Simulation summary

At the DFT (r2SCAN) level, monoclinic YNbO4 (P2/c) shows a second-order elastic constant C11 of 323 GPa, a second-order elastic constant C12 of 99.0 GPa, a second-order elastic constant C13 of 125 GPa, a second-order elastic constant C22 of 215 GPa, a second-order elastic constant C23 of 103 GPa and a second-order elastic constant C33 of 300 GPa.